Relaxed structures from a DFT study of these cases:
- a Si dangling bond (backed by three C) with added SH near the interface of nitrided SiO2 on the polar faces of 4H-SiC
- a Si dangling bond (backed by three C) near the interface of nitrided SiO2 on the polar faces of 4H-SiC

They can include metastable forms and reference structures, such as a clean host or a free molecule. Learned potentials proposed many of the starting structures, and made any amorphous part.

A periodic cell (C83H3N13O62SSi122), relaxed in r2SCAN:
284
Lattice="11.0972 0 0 -0.4268 11.089 0 -0.4669 -0.38 26.8402" pbc="T T T"
C 7.981 0.707 0.544
C 2.023 2.062 0.711
C 3.283 7.292 0.691
C 0.206 7.952 0.681
C 10.127 2.942 0.793
C 6.338 6.519 0.752
N 5.001 1.382 0.92
C 1.213 5.062 0.862
N 8.37 8.791 0.882
N 5.401 9.571 0.862
N 2.445 10.254 0.938
N 10.539 10.975 0.894
N 7.09 3.612 0.966
N 4.189 4.289 0.969
N 9.247 5.828 1.001
Si 9.725 1.139 1.306
Si 6.676 1.907 1.348
Si 5.024 7.857 1.276
Si 1.99 8.555 1.328
Si 10.042 9.293 1.29
Si 7.099 10.012 1.25
Si 1.572 0.328 1.357
Si 3.753 2.593 1.359
Si 0.761 3.336 1.422
Si 8.773 4.14 1.425
Si 5.838 4.781 1.432
Si 2.941 5.519 1.424
Si 8.045 7.08 1.399
Si 4.134 10.763 1.357
Si -0.162 6.254 1.462
C 1.572 0.383 3.246
C 9.678 1.139 3.21
C 6.704 1.862 3.239
C 4.988 7.778 3.193
C 1.987 8.502 3.225
C 10.12 9.244 3.205
C 7.123 10.034 3.181
C 4.136 10.739 3.245
C 3.707 2.597 3.255
C 0.74 3.339 3.288
C 8.826 4.093 3.293
C 5.85 4.833 3.297
C 2.877 5.569 3.291
C -0.125 6.293 3.313
C 7.975 7.062 3.274
Si 8.832 10.492 3.84
Si 6.27 0.146 3.873
Si 3.281 0.875 3.887
Si 0.294 1.61 3.88
Si 8.401 2.358 3.884
Si 5.42 3.095 3.894
Si 2.447 3.834 3.908
Si 10.541 4.566 3.917
Si 7.551 5.334 3.916
Si 4.578 6.068 3.9
Si 1.585 6.792 3.903
Si 9.684 7.544 3.9
Si 6.694 8.303 3.854
Si 3.704 9.011 3.858
Si 0.716 9.743 3.868
C 8.829 10.486 5.748
C 6.268 0.144 5.775
C 3.282 0.88 5.781
C 0.293 1.614 5.772
C 8.405 2.358 5.778
C 5.424 3.1 5.783
C 2.44 3.841 5.792
C 10.541 4.575 5.796
C 7.55 5.331 5.797
C 4.572 6.07 5.788
C 1.58 6.797 5.793
C 9.68 7.543 5.787
C 6.687 8.289 5.764
C 3.703 9.01 5.767
C 0.719 9.742 5.767
Si 1.573 0.377 6.392
Si 9.682 1.116 6.386
Si 6.699 1.867 6.408
Si 3.719 2.607 6.405
Si 0.728 3.342 6.402
Si 8.825 4.091 6.401
Si 5.844 4.831 6.415
Si 2.868 5.57 6.409
Si -0.136 6.31 6.405
Si 7.97 7.056 6.412
Si 4.987 7.791 6.41
Si 1.999 8.52 6.414
Si 10.109 9.265 6.404
Si 7.121 10.005 6.398
Si 4.133 10.736 6.405
C 1.574 0.373 8.273
C 9.681 1.113 8.267
C 6.697 1.872 8.298
C 3.723 2.612 8.284
C 0.727 3.345 8.283
C 8.818 4.098 8.274
C 5.838 4.831 8.305
C 2.868 5.57 8.289
C -0.143 6.317 8.283
C 7.971 7.053 8.306
C 4.983 7.786 8.304
C 1.995 8.52 8.314
C 10.109 9.269 8.299
C 7.118 10.003 8.294
C 4.13 10.736 8.303
Si -0.127 -0.097 8.929
Si 7.977 0.64 8.925
Si 4.988 1.376 8.932
Si 2.025 2.088 8.882
Si 10.084 2.847 8.86
Si 7.121 3.603 8.93
Si 4.135 4.336 8.943
Si 1.153 5.104 8.886
Si 9.257 5.815 8.93
Si 6.262 6.556 8.94
Si 3.277 7.288 8.949
Si 0.281 8.03 8.945
Si 8.402 8.78 8.934
Si 5.41 9.505 8.938
Si 2.42 10.245 8.947
C 2.033 2.078 10.745
C 10.076 2.848 10.709
C 1.153 5.117 10.748
C -0.121 -0.089 10.837
C 7.978 0.648 10.82
C 4.982 1.378 10.827
C 7.126 3.61 10.825
C 9.258 5.814 10.836
C 6.262 6.557 10.839
C 8.402 8.788 10.831
C 5.402 9.497 10.839
C 4.136 4.339 10.854
C 3.265 7.281 10.857
C 0.265 8.027 10.855
C 2.412 10.24 10.86
Si 0.721 3.345 11.149
Si 9.698 1.157 11.431
Si 6.689 1.886 11.437
Si 8.854 4.074 11.435
Si 7.975 7.06 11.445
Si 7.11 10.016 11.444
Si 1.578 0.404 11.499
Si 3.693 2.611 11.46
Si 5.854 4.834 11.481
Si 2.833 5.551 11.487
Si -0.133 6.287 11.489
Si 4.97 7.764 11.485
Si 1.969 8.507 11.481
Si 10.104 9.288 11.477
Si 4.129 10.74 11.456
C 0.723 3.339 12.874
C 9.714 1.185 13.327
C 6.673 1.899 13.305
C 7.976 7.074 13.321
C 7.101 10.028 13.327
C 4.124 10.728 13.347
C 3.676 2.622 13.37
C 8.89 4.06 13.351
C 5.893 4.845 13.4
C 2.812 5.514 13.425
C -0.141 6.263 13.448
C 4.943 7.739 13.409
C 1.945 8.498 13.367
C 10.094 9.317 13.392
C 1.579 0.425 13.494
Si 6.245 0.178 13.942
Si 0.346 1.849 13.897
Si 8.395 2.371 13.929
Si 2.201 3.746 13.89
Si -0.385 4.391 13.902
Si 7.654 5.336 13.939
Si 3.655 9.005 13.911
Si 8.795 10.572 13.94
Si 3.321 0.901 14.009
Si 5.41 3.139 13.992
Si 9.66 7.587 13.972
Si 6.666 8.292 13.958
Si 4.537 5.971 14.063
Si 1.557 6.744 14.082
Si 0.695 9.755 14.073
C 0.725 3.303 15.194
O 7.992 5.403 15.549
O 3.441 8.984 15.54
O 3.627 0.979 15.634
O 8.378 2.203 15.571
O 8.572 10.772 15.575
N 6.292 0.442 15.682
O 4.512 5.675 15.704
N 9.491 7.751 15.694
N 5.36 3.116 15.753
N 0.702 9.438 15.825
N 1.642 6.815 15.863
H 5.255 8.42 16.144
S 6.595 8.351 16.083
Si 7.916 0.76 16.197
Si 5.048 1.479 16.294
H 0.709 3.276 16.283
Si 2.101 8.462 16.3
Si 9.012 6.271 16.454
Si 4.999 4.5 16.739
O 10.409 5.425 16.681
Si 10.454 8.766 16.713
Si 0.635 6.256 17.18
O 6.127 5.159 17.714
O 0.043 7.682 17.727
O 7.903 0.847 17.78
O 3.91 3.934 17.845
O 8.326 6.62 17.847
O 2.595 8.465 17.819
O 9.729 9.662 17.85
O 4.904 1.521 17.913
O 1.18 5.657 18.609
Si 6.917 6.284 18.559
O 0.321 0.604 18.803
Si 4.001 2.592 18.765
O 6.018 7.615 18.782
O 2.522 1.987 18.992
Si 10.021 10.455 19.225
Si 7.633 0.372 19.292
Si 2.488 8.85 19.373
O 6.066 10.299 19.364
O 2.12 10.423 19.439
Si 1.736 0.729 19.587
O 9.033 -0.208 19.811
Si 5.566 8.798 19.791
O 7.434 5.724 19.979
Si 0.696 6.366 20.029
O 3.97 8.733 19.989
O 7.411 1.726 20.148
O 10.157 6.191 20.136
O 1.443 7.83 20.091
O 4.642 2.809 20.224
O -0.371 9.789 20.565
Si 8.824 5.49 20.779
O 8.963 3.864 20.912
O 1.384 0.867 21.178
O 6.209 8.414 21.213
Si 7.931 2.688 21.359
O 1.216 5.644 21.389
Si 5.139 2.608 21.746
Si 0.205 10.657 21.835
O 6.562 3.368 21.923
O 5.44 1.06 22.154
O 8.585 6.144 22.23
O 7.598 10.398 22.167
O 8.657 1.806 22.51
Si 6.606 9.192 22.553
O 10.524 0.002 22.796
O 3.993 3.11 22.755
O 1.276 9.9 22.791
Si 8.97 0.3 23.013
Si 1.304 5.777 22.994
O 5.319 9.813 23.3
O 2.353 6.921 23.439
Si 5.279 0.245 23.544
O 1.839 4.369 23.549
Si 7.736 6.601 23.505
O 7.347 8.157 23.503
O 6.401 5.697 23.662
O -0.09 6.124 23.726
O 3.716 0.231 23.869
Si 3.191 3.655 24.038
Si 2.04 10.355 24.154
O 8.605 -0.005 24.579
O 4.594 7.313 24.688
O 6.132 0.894 24.782
O 4.204 4.674 24.781
Si 5.3 5.857 24.825
O 8.64 6.508 24.821
Si 2.997 7.522 24.785
O 2.581 9.058 24.928
O 1.505 0.124 25.122
O 2.65 2.528 25.067
Si 10.138 6.043 25.091
O -0.055 2.146 25.201
O 8.274 2.366 25.34
Si 7.595 0.871 25.513
O 10.002 4.461 25.457
Si 1.423 1.647 25.675
Si 9.738 2.906 25.815
O 2.529 6.701 26.114
O -0.282 7.145 26.112
O 6.133 5.864 26.204
H 0.793 4.687 26.612

A periodic cell (C83H3N13O62SSi122), relaxed in HSE06:
284
Lattice="11.0972 0 0 -0.4268 11.089 0 -0.4669 -0.38 26.8402" pbc="T T T"
C 7.991 0.702 0.563
C 2.034 2.061 0.73
C 3.29 7.292 0.705
C 0.208 7.944 0.693
C 10.133 2.938 0.82
C 6.338 6.518 0.765
N 5.008 1.378 0.948
C 1.217 5.059 0.886
N 8.374 8.787 0.909
N 5.407 9.567 0.891
N 10.546 10.97 0.919
N 7.097 3.609 0.993
N 4.196 4.285 0.996
N 9.249 5.824 1.028
N 2.452 10.249 0.963
Si 9.732 1.134 1.328
Si 5.028 7.855 1.304
Si 1.993 8.55 1.347
Si 10.047 9.287 1.312
Si 7.105 10.008 1.275
Si 1.579 0.324 1.377
Si 6.683 1.903 1.37
Si 3.762 2.59 1.383
Si 0.768 3.332 1.443
Si 2.948 5.518 1.444
Si 8.047 7.077 1.42
Si 4.14 10.759 1.384
Si 8.777 4.136 1.45
Si 5.844 4.779 1.454
Si -0.16 6.25 1.484
C 9.683 1.135 3.228
C 4.992 7.775 3.214
C 1.991 8.498 3.242
C 10.125 9.239 3.222
C 7.128 10.031 3.2
C 1.578 0.38 3.264
C 6.71 1.858 3.257
C 3.713 2.593 3.275
C 0.746 3.335 3.307
C 8.831 4.089 3.314
C 5.856 4.831 3.317
C 2.882 5.567 3.309
C -0.121 6.289 3.332
C 7.977 7.059 3.292
C 4.141 10.735 3.267
Si 6.276 0.142 3.89
Si 3.286 0.871 3.903
Si 0.299 1.606 3.896
Si 8.407 2.354 3.901
Si 5.426 3.092 3.909
Si 2.453 3.832 3.924
Si 10.547 4.562 3.933
Si 7.556 5.331 3.932
Si 4.583 6.066 3.917
Si 1.59 6.789 3.919
Si 9.688 7.54 3.915
Si 6.697 8.3 3.871
Si 3.708 9.007 3.875
Si 0.721 9.74 3.883
Si 8.837 10.488 3.856
C 6.273 0.141 5.788
C 3.287 0.876 5.794
C 0.297 1.61 5.784
C 8.409 2.354 5.79
C 5.429 3.097 5.795
C 2.445 3.837 5.804
C 10.546 4.572 5.809
C 7.554 5.328 5.81
C 4.577 6.067 5.801
C 1.584 6.794 5.806
C 9.684 7.54 5.799
C 6.691 8.286 5.777
C 3.707 9.007 5.78
C 0.723 9.739 5.778
C 8.833 10.482 5.759
Si 1.578 0.373 6.4
Si 9.687 1.112 6.395
Si 6.703 1.863 6.418
Si 3.725 2.604 6.413
Si 0.733 3.338 6.41
Si 8.83 4.088 6.409
Si 5.849 4.827 6.424
Si 2.873 5.566 6.418
Si -0.132 6.307 6.412
Si 7.975 7.054 6.421
Si 4.991 7.787 6.42
Si 2.004 8.516 6.424
Si 10.114 9.261 6.413
Si 7.125 10.002 6.408
Si 4.138 10.732 6.414
C 1.579 0.369 8.278
C 9.685 1.108 8.271
C 6.701 1.869 8.305
C 3.728 2.609 8.29
C 0.732 3.342 8.29
C 8.822 4.095 8.279
C 5.842 4.827 8.311
C 2.873 5.567 8.294
C -0.14 6.314 8.287
C 7.975 7.05 8.312
C 4.987 7.783 8.31
C 1.999 8.516 8.32
C 10.113 9.265 8.305
C 7.122 10 8.3
C 4.134 10.732 8.309
Si -0.122 -0.101 8.932
Si 7.981 0.636 8.928
Si 4.992 1.372 8.935
Si 2.03 2.083 8.883
Si 10.087 2.843 8.86
Si 7.125 3.599 8.933
Si 4.139 4.333 8.947
Si 1.158 5.102 8.886
Si 9.261 5.811 8.932
Si 6.266 6.552 8.943
Si 0.285 8.027 8.948
Si 8.406 8.777 8.937
Si 5.414 9.501 8.942
Si 3.281 7.284 8.952
Si 2.424 10.241 8.951
C 2.039 2.073 10.742
C 10.078 2.843 10.706
C 1.157 5.116 10.745
C -0.117 -0.092 10.836
C 7.982 0.645 10.82
C 4.986 1.374 10.827
C 7.131 3.607 10.825
C 9.262 5.81 10.835
C 6.266 6.553 10.839
C 8.405 8.786 10.829
C 5.406 9.492 10.839
C 4.14 4.336 10.854
C 3.268 7.277 10.856
C 0.268 8.024 10.855
C 2.415 10.236 10.86
Si 0.725 3.341 11.134
Si 9.701 1.153 11.426
Si 6.693 1.883 11.432
Si 8.859 4.07 11.431
Si 7.98 7.057 11.439
Si 7.113 10.012 11.44
Si 1.582 0.401 11.498
Si 3.697 2.607 11.456
Si 5.858 4.83 11.478
Si 2.836 5.547 11.485
Si -0.129 6.283 11.486
Si 4.973 7.76 11.482
Si 1.972 8.502 11.476
Si 10.107 9.285 11.473
Si 4.132 10.736 11.452
C 0.727 3.336 12.857
C 9.719 1.183 13.32
C 6.676 1.897 13.298
C 8.896 4.056 13.342
C 7.981 7.072 13.312
C 7.102 10.025 13.319
C 4.127 10.723 13.34
C 3.679 2.62 13.363
C 5.899 4.841 13.395
C 2.815 5.509 13.42
C -0.138 6.258 13.44
C 4.947 7.732 13.402
C 1.948 8.492 13.36
C 10.096 9.315 13.384
C 1.581 0.422 13.485
Si 6.247 0.176 13.933
Si 0.35 1.847 13.88
Si 8.399 2.366 13.918
Si 2.201 3.741 13.874
Si -0.381 4.386 13.888
Si 7.661 5.334 13.928
Si 6.67 8.288 13.946
Si 3.658 8.998 13.902
Si 8.796 10.57 13.93
Si 3.324 0.898 13.997
Si 5.412 3.136 13.985
Si 9.664 7.584 13.963
Si 4.541 5.964 14.056
Si 1.559 6.739 14.075
Si 0.699 9.75 14.06
C 0.727 3.299 15.169
O 8.003 5.404 15.534
O 3.443 8.969 15.528
O 3.633 0.978 15.619
O 8.381 2.2 15.557
O 8.569 10.773 15.561
N 6.294 0.443 15.668
N 5.362 3.114 15.744
O 4.514 5.662 15.694
N 9.496 7.751 15.683
N 0.707 9.43 15.806
N 1.641 6.807 15.853
S 6.598 8.346 16.065
H 5.26 8.425 16.118
Si 7.916 0.761 16.181
Si 5.05 1.479 16.28
H 0.709 3.269 16.256
Si 2.099 8.453 16.281
Si 9.018 6.27 16.441
Si 5.006 4.496 16.734
O 10.413 5.423 16.667
Si -0.632 8.762 16.699
Si 0.635 6.253 17.171
O 6.129 5.163 17.704
O 0.045 7.677 17.712
O 7.902 0.848 17.762
O 3.927 3.928 17.847
O 8.327 6.617 17.83
O 2.582 8.469 17.8
O 9.766 9.669 17.838
O 4.903 1.517 17.896
Si 6.924 6.284 18.549
O 1.172 5.656 18.603
O 0.313 0.621 18.809
Si 4.004 2.58 18.757
O 6.031 7.617 18.779
O 2.524 1.979 18.97
Si 10.029 10.46 19.219
Si 7.633 0.362 19.269
O 6.061 10.296 19.338
Si 2.481 8.85 19.353
O 2.107 10.419 19.425
Si 1.736 0.73 19.578
O 9.025 -0.237 19.781
Si 5.563 8.802 19.775
O 7.445 5.726 19.966
Si 0.695 6.366 20.024
O 3.967 8.733 19.957
O 7.419 1.706 20.136
O 10.159 6.179 20.137
O 1.439 7.829 20.072
O 4.631 2.773 20.225
O -0.368 9.813 20.569
Si 8.826 5.473 20.77
O 8.959 3.847 20.885
O 1.401 0.877 21.169
O 6.191 8.44 21.205
Si 7.928 2.676 21.34
O 1.214 5.665 21.395
Si 5.139 2.596 21.744
Si 0.213 10.682 21.835
O 6.559 3.362 21.892
O 5.451 1.06 22.177
O 8.586 6.099 22.232
O 7.631 10.384 22.169
O 8.641 1.804 22.505
Si 6.623 9.192 22.545
O 10.534 0.04 22.79
O 4.005 3.107 22.759
O 1.276 9.928 22.799
Si 8.977 0.306 23.014
Si 1.306 5.774 22.999
O 5.358 9.82 23.318
O 1.854 4.362 23.526
Si 7.747 6.582 23.502
O 2.347 6.915 23.46
O 7.362 8.135 23.468
Si 5.3 0.242 23.565
O 6.411 5.689 23.689
O -0.079 6.103 23.753
O 3.739 0.215 23.889
Si 3.199 3.655 24.035
Si 2.046 10.361 24.164
O 8.612 0.002 24.578
O 4.591 7.31 24.681
O 6.145 0.891 24.804
O 4.205 4.677 24.78
Si 5.299 5.859 24.836
O 8.654 6.51 24.817
Si 2.998 7.522 24.797
O 2.568 9.053 24.928
O 1.523 0.136 25.136
O 2.653 2.539 25.072
Si 10.143 6.039 25.111
O -0.042 2.158 25.231
O 8.29 2.359 25.365
Si 7.609 0.867 25.528
O 9.999 4.463 25.492
Si 1.437 1.655 25.693
Si 9.748 2.906 25.843
O 2.552 6.717 26.141
O -0.288 7.137 26.141
O 6.107 5.875 26.226
H 0.792 4.684 26.637

A periodic cell (C83H3N13O62SSi122, charge +1, net moment 1 μB), relaxed in HSE06:
284
Lattice="11.0972 0 0 -0.4268 11.089 0 -0.4669 -0.38 26.8402" pbc="T T T"
C 7.992 0.701 0.559
C 2.034 2.059 0.727
C 3.291 7.289 0.699
C 0.209 7.942 0.687
C 10.135 2.937 0.816
C 6.34 6.515 0.759
N 5.01 1.376 0.947
C 1.219 5.057 0.883
N 8.376 8.786 0.907
N 5.408 9.566 0.889
N 10.547 10.969 0.917
N 7.098 3.606 0.992
N 4.197 4.283 0.995
N 9.251 5.822 1.028
N 2.453 10.248 0.962
Si 9.733 1.133 1.319
Si 5.029 7.853 1.293
Si 1.994 8.549 1.339
Si 10.049 9.286 1.303
Si 7.106 10.008 1.265
Si 1.58 0.323 1.369
Si 6.685 1.9 1.362
Si 3.762 2.587 1.375
Si 0.77 3.329 1.435
Si 8.779 4.133 1.442
Si 5.845 4.776 1.447
Si 2.95 5.516 1.437
Si 8.049 7.075 1.413
Si 4.142 10.757 1.376
Si -0.158 6.247 1.476
C 9.685 1.133 3.224
C 4.994 7.773 3.209
C 1.992 8.496 3.238
C 10.127 9.237 3.218
C 7.13 10.029 3.196
C 1.579 0.379 3.26
C 6.711 1.856 3.255
C 3.714 2.591 3.272
C 0.748 3.333 3.304
C 8.832 4.087 3.311
C 5.857 4.829 3.314
C 2.883 5.565 3.307
C -0.12 6.288 3.329
C 7.978 7.057 3.289
C 4.143 10.733 3.263
Si 8.838 10.487 3.848
Si 6.276 0.141 3.883
Si 3.286 0.87 3.896
Si 0.3 1.605 3.888
Si 8.408 2.353 3.893
Si 5.427 3.09 3.902
Si 2.454 3.83 3.917
Si 10.548 4.561 3.925
Si 7.557 5.329 3.925
Si 4.584 6.064 3.91
Si 1.59 6.787 3.912
Si 9.689 7.539 3.908
Si 6.698 8.3 3.864
Si 3.709 9.006 3.868
Si 0.721 9.739 3.876
C 6.274 0.139 5.785
C 3.288 0.874 5.791
C 0.299 1.608 5.78
C 8.411 2.352 5.787
C 5.431 3.095 5.792
C 2.447 3.835 5.801
C 10.547 4.569 5.806
C 7.556 5.326 5.807
C 4.579 6.065 5.798
C 1.586 6.792 5.803
C 9.685 7.538 5.796
C 6.693 8.284 5.773
C 3.708 9.004 5.777
C 0.725 9.736 5.775
C 8.835 10.48 5.755
Si 1.58 0.37 6.394
Si 9.69 1.109 6.388
Si 6.707 1.86 6.412
Si 3.727 2.6 6.408
Si 0.736 3.335 6.404
Si 8.833 4.084 6.403
Si 5.852 4.824 6.419
Si 2.876 5.563 6.412
Si -0.129 6.304 6.407
Si 7.977 7.05 6.416
Si 4.994 7.784 6.415
Si 2.006 8.513 6.42
Si 10.116 9.258 6.408
Si 7.128 9.998 6.402
Si 4.14 10.729 6.409
C 1.578 0.369 8.276
C 9.685 1.108 8.268
C 6.7 1.869 8.303
C 3.728 2.609 8.288
C 0.731 3.342 8.287
C 8.821 4.096 8.277
C 5.842 4.827 8.309
C 2.873 5.567 8.291
C -0.141 6.314 8.285
C 7.974 7.05 8.31
C 4.986 7.782 8.308
C 1.999 8.516 8.318
C 10.113 9.265 8.302
C 7.121 10 8.297
C 4.133 10.732 8.307
Si -0.12 -0.104 8.932
Si 7.984 0.633 8.927
Si 4.994 1.369 8.935
Si 2.032 2.08 8.884
Si 10.09 2.84 8.858
Si 7.128 3.597 8.933
Si 4.142 4.33 8.947
Si 1.161 5.1 8.886
Si 9.263 5.809 8.933
Si 6.269 6.55 8.943
Si 0.286 8.024 8.949
Si 8.408 8.774 8.937
Si 5.416 9.498 8.942
Si 3.283 7.282 8.953
Si 2.426 10.238 8.951
C 2.038 2.073 10.742
C 10.075 2.845 10.704
C 1.156 5.119 10.744
C -0.119 -0.09 10.835
C 7.979 0.646 10.818
C 4.983 1.375 10.826
C 7.129 3.609 10.824
C 9.261 5.812 10.834
C 6.265 6.554 10.838
C 8.404 8.787 10.827
C 5.403 9.493 10.838
C 4.139 4.338 10.853
C 3.267 7.278 10.855
C 0.266 8.024 10.853
C 2.413 10.237 10.858
Si 0.72 3.347 11.136
Si 9.697 1.158 11.431
Si 6.688 1.886 11.437
Si 8.855 4.074 11.437
Si 7.975 7.061 11.443
Si 7.108 10.015 11.443
Si 1.577 0.405 11.505
Si 3.693 2.612 11.462
Si 5.854 4.833 11.484
Si 2.832 5.551 11.491
Si -0.134 6.287 11.493
Si 4.969 7.762 11.487
Si 1.967 8.505 11.481
Si 10.103 9.289 11.478
Si 4.127 10.739 11.457
C 0.725 3.337 12.858
C 9.717 1.185 13.32
C 6.674 1.899 13.3
C 8.895 4.057 13.344
C 7.979 7.075 13.313
C 7.1 10.029 13.318
C 4.125 10.725 13.341
C 3.677 2.623 13.364
C 5.898 4.843 13.395
C 2.813 5.51 13.42
C -0.14 6.259 13.44
C 4.944 7.733 13.403
C 1.945 8.493 13.359
C 10.095 9.318 13.385
C 1.579 0.424 13.485
Si 6.243 0.178 13.94
Si 0.347 1.851 13.885
Si 8.395 2.37 13.925
Si 2.198 3.745 13.88
Si -0.383 4.389 13.896
Si 7.658 5.338 13.934
Si 6.666 8.29 13.949
Si 3.653 9 13.907
Si 8.793 10.573 13.936
Si 3.321 0.901 14.004
Si 5.409 3.139 13.994
Si 9.662 7.588 13.97
Si 4.538 5.965 14.062
Si 1.556 6.741 14.083
Si 0.697 9.751 14.068
C 0.725 3.301 15.172
O 7.999 5.412 15.534
O 3.441 8.97 15.53
O 3.632 0.981 15.62
O 8.379 2.203 15.56
O 8.564 10.777 15.562
N 6.292 0.447 15.67
N 5.361 3.118 15.746
O 4.515 5.664 15.695
N 9.49 7.757 15.684
N 0.707 9.429 15.807
N 1.64 6.807 15.853
H 5.257 8.444 16.121
S 6.596 8.369 16.067
Si 7.914 0.764 16.191
Si 5.046 1.484 16.289
H 0.708 3.27 16.259
Si 2.098 8.452 16.291
Si 9.016 6.276 16.448
Si 5.005 4.5 16.744
O 10.41 5.428 16.66
Si -0.634 8.766 16.705
Si 0.633 6.252 17.177
O 6.132 5.17 17.702
O 0.045 7.678 17.709
O 7.897 0.85 17.768
O 3.925 3.93 17.848
O 8.32 6.63 17.829
O 2.589 8.457 17.804
O 9.766 9.676 17.838
O 4.902 1.521 17.901
O 1.171 5.653 18.602
Si 6.921 6.288 18.56
O 0.31 0.625 18.813
Si 4.002 2.584 18.766
O 6.026 7.62 18.778
O 2.523 1.979 18.971
Si 10.028 10.463 19.224
Si 7.631 0.362 19.279
O 6.058 10.298 19.339
Si 2.482 8.848 19.358
O 2.102 10.416 19.407
Si 1.736 0.729 19.58
O 9.023 -0.24 19.782
Si 5.561 8.803 19.781
O 7.448 5.724 19.968
Si 0.697 6.362 20.029
O 3.965 8.736 19.964
O 7.42 1.709 20.141
O 10.162 6.176 20.136
O 1.438 7.826 20.071
O 4.633 2.78 20.227
O -0.366 9.811 20.568
Si 8.83 5.473 20.775
O 8.961 3.849 20.892
O 1.41 0.869 21.172
O 6.196 8.437 21.207
Si 7.93 2.678 21.348
O 1.219 5.659 21.395
Si 5.141 2.599 21.749
Si 0.216 10.677 21.837
O 6.561 3.362 21.899
O 5.448 1.06 22.176
O 8.589 6.109 22.232
O 7.631 10.384 22.17
O 8.644 1.804 22.51
Si 6.624 9.192 22.548
O 10.537 0.038 22.79
O 4.005 3.11 22.76
O 1.277 9.921 22.802
Si 8.98 0.305 23.013
Si 1.311 5.771 22.999
O 5.355 9.819 23.315
O 1.852 4.36 23.535
Si 7.747 6.586 23.503
O 2.355 6.911 23.458
O 7.361 8.138 23.476
Si 5.297 0.24 23.562
O 6.412 5.69 23.686
O -0.075 6.107 23.75
O 3.738 0.213 23.893
Si 3.2 3.654 24.037
Si 2.046 10.356 24.165
O 8.617 0.002 24.579
O 4.594 7.309 24.696
O 6.145 0.888 24.803
O 4.206 4.675 24.785
Si 5.302 5.856 24.834
O 8.654 6.508 24.818
Si 3 7.52 24.796
O 2.568 9.049 24.934
O 1.523 0.131 25.138
O 2.657 2.537 25.076
Si 10.144 6.039 25.104
O -0.041 2.156 25.229
O 8.289 2.362 25.366
Si 7.609 0.867 25.52
O 10.004 4.464 25.493
Si 1.438 1.652 25.685
Si 9.749 2.906 25.835
O 2.547 6.712 26.139
O -0.286 7.136 26.139
O 6.115 5.866 26.226
H 0.793 4.682 26.634
